According to ωB97M-V/SMD//B3LYP-D4 with no outer waters, aqueous [WF2(OH)2(H2O)2] (distorted octahedral, triplet) has an IAO partial charge of W of 1.81 e, a mean IAO partial charge on the F ligands of -0.64 e, a ⟨q_IAO⟩ of the H₂O ligands of 0.18 e, a mean IAO charge of the hydroxo ligands of -0.45 e, an IAO partial charge of the most positively charged hydrogen atom of 0.445 e and a spin population ρ_s(W) of 1.84.